Computed values

With r2SCAN+U, we obtain for Ba₂CeCu₄O₈ (Cmmm) a theoretical band gap of 0.00 eV.